Simulation summary

[DFT (PBEsol)] NbMnLaBaO6 (P1) (remark: not the ground state): maximum atom-resolved spin moment = 4.105 μB
[r²SCAN+rVV10] lithium iron titanium oxide LiFeTi2O6 (R3) (remark: not the ground state): maximum atom-resolved spin moment = 4.017 μB
[DFT (LDA)] Y2CI2 (R-3m), neutral C-site vacancy, calculated in a cell of 35 atoms: maximum atom-resolved spin moment = 0.000 μB
[mBJ] lithium silver manganese chloride Li2AgMnCl6 (P1): maximum atom-resolved spin moment = 3.671 μB
[DFT (r2SCAN)] Rb3NiO2 (P41212): maximum atom-resolved spin moment = 0.846 μB
[DFT (PBEsol)] NpNaCO5(1 0 0) slab (Pmn2_1), 12.2 Å thin film: maximum atom-resolved spin moment = 1.616 μB
[SOGGA] Nb2FeGa3 intermetallic (P6_3/mmc), (10-10) slab, 8.7 Å thin film (remark: doubtful): maximum atom-resolved spin moment = 0.007 μB
[hybrid DFT (HSE06)] NaHSe (Ama2), P-for-Se substitution, on 1 of 16 sublattice sites (remark: doubtful: the result may have an error that comes from the set-up or the analysis): maximum atom-resolved spin moment = 0.115 μB
[DFT (PBEsol)] U2O2Cl5 (Cmmm): maximum atom-resolved spin moment = 1.555 μB
[DFT (r2SCAN)] NiSeO3(1 0 0) slab (Pnma), 8.8 Å thin film (remark: not the ground state): maximum atom-resolved spin moment = 1.712 μB
[r²SCAN+rVV10] CuGeO3, ultrathin sheet: maximum atom-resolved spin moment = 0.689 μB
[hybrid DFT (HSE06)] lithium tantalum oxide Li7TaO6 (R3), Si-for-Li substitution (site 3 of 3), 3.57% Si doping (remark: doubtful: two programs disagree under PBEsol): maximum atom-resolved spin moment = 0.386 μB